DFT results

[HSE06] bixbyite diindium trioxide, Mg on the In site, charge 0, spin 1/2, on the In site with 6 O at a mean 2.19 Å, about C2 symmetry, nucleus: In with 6 O at 2.17 to 2.23 Å, 4.74 Å from the atom with the most spin, mean of 2 alike (remark: a lower, rearranged state exists; the isotropic part lacks core polarization): isotropic hyperfine coupling constant a_iso for ¹¹⁵In = -9.72 MHz, axial component of the ¹¹⁵In hyperfine tensor, (A∥ − a_iso)/2 = 0.27 MHz